Computed values

We ran RPBE//rev-vdW-DF2 on the reaction Mo(PF3)6(g) + 2 O3(g) → Mo(s) + 6 POF3(g) (remark: this method missed its lab check, putting depositions too far uphill) and found that its reaction energy without zero-point or thermal corrections is -16.55 eV, its Δ_rG at 200 °C, p_i = 1 bar for every gas is -18.56 eV, its Δ_rG at 300 °C, p_i = 1 bar for every gas is -18.97 eV and its Δ_rG at 400 °C, p_i = 1 bar for every gas is -19.36 eV.
When the reaction Ni(dmap)2(g) + 2 SiH3CH3(g) → NiSi2(s) + 2 CH3CHCHN(CH3)CH3(g) + 2 CO(g) + 7 H2(g) (dmap: 1-dimethylamino-2-propoxide) is calculated with RPBE//rev-vdW-DF2 (remark: this method missed its lab check, putting depositions too far uphill), the reaction energy without zero-point or thermal corrections is 2.82 eV, the Δ_rG at 200 °C, p_i = 1 bar for every gas is -3.61 eV, the Δ_rG at 300 °C, p_i = 1 bar for every gas is -4.72 eV and the Δ_rG at 400 °C, p_i = 1 bar for every gas is -5.84 eV.
When the reaction Ru(acac)3(g) + 3/2 BH3(g) → Ru(s) + 3/2 BH2OC(CH3)(CHC(CH3)(O))(g) + 3/2 Hacac(g) (Hacac: acetylacetone (enol), acac: acetylacetonate) is calculated with optB88-vdW//rev-vdW-DF2 (remark: this method missed its lab check, putting depositions too far uphill), the reaction energy without zero-point or thermal corrections is -3.37 eV, the Δ_rG at 200 °C, p_i = 1 bar for every gas is -3.74 eV, the Δ_rG at 300 °C, p_i = 1 bar for every gas is -3.84 eV and the Δ_rG at 400 °C, p_i = 1 bar for every gas is -3.93 eV.
We ran optB88-vdW//rev-vdW-DF2 on the reaction IrCl(CO)3(g) → Ir(s) + 1/2 Cl2(g) + 3 CO(g) (remark: this method missed its lab check, putting depositions too far uphill) and found that its reaction energy without zero-point or thermal corrections is 2.81 eV, its Δ_rG at 200 °C, p_i = 1 bar for every gas is 1.06 eV, its Δ_rG at 300 °C, p_i = 1 bar for every gas is 0.72 eV and its Δ_rG at 400 °C, p_i = 1 bar for every gas is 0.40 eV.
When the net deposition reaction Mo(PF3)6 (g) + 2 SiH4 (g) -> MoSi2 (s) + 6 PF3 (g) + 4 H2 (g) is calculated with r2SCAN+rVV10//rev-vdW-DF2 (remark: this method missed its lab check, putting depositions too far uphill), the reaction energy without zero-point or thermal corrections is 2.53 eV, the Δ_rG at 200 °C, p_i = 1 bar for every gas is -2.86 eV, the Δ_rG at 300 °C, p_i = 1 bar for every gas is -3.87 eV and the Δ_rG at 400 °C, p_i = 1 bar for every gas is -4.87 eV.
When the reaction 1/2 [RhCl(CO)2]2(g) → Rh(s) + 1/2 Cl2(g) + 2 CO(g) is calculated with optB88-vdW//rev-vdW-DF2 (remark: this method missed its lab check, putting depositions too far uphill), the reaction energy without zero-point or thermal corrections is 2.46 eV, the Δ_rG at 200 °C, p_i = 1 bar for every gas is 1.02 eV, the Δ_rG at 300 °C, p_i = 1 bar for every gas is 0.75 eV and the Δ_rG at 400 °C, p_i = 1 bar for every gas is 0.48 eV.
We ran optB88-vdW//rev-vdW-DF2 on the reaction Sc(Me-amd)3(g) + 3 [Al(CH3)2Cl]2(g) → Al3Sc(s) + 3 Al(CH3)Cl2(g) + 3 CH3CHNCH3(g) + 9/2 C2H4(g) + 3 HCN(g) + 6 H2(g) (Me-amd: N,N'-dimethylacetamidinate) (remark: this method missed its lab check, putting depositions too far uphill) and found that its reaction energy without zero-point or thermal corrections is 17.58 eV, its Δ_rG at 200 °C, p_i = 1 bar for every gas is 5.93 eV, its Δ_rG at 300 °C, p_i = 1 bar for every gas is 3.86 eV and its Δ_rG at 400 °C, p_i = 1 bar for every gas is 1.80 eV.
When the reaction Ir(acac)3(g) + AlI3(g) + 21/2 H2(g) → IrAl(s) + 15/2 C2H4(g) + 3/2 I2(g) + 6 H2O(g) (acac: acetylacetonate) is calculated with optB88-vdW//rev-vdW-DF2 (remark: this method missed its lab check, putting depositions too far uphill), the reaction energy without zero-point or thermal corrections is 1.67 eV, the Δ_rG at 200 °C, p_i = 1 bar for every gas is -0.38 eV, the Δ_rG at 300 °C, p_i = 1 bar for every gas is -1.05 eV and the Δ_rG at 400 °C, p_i = 1 bar for every gas is -1.68 eV.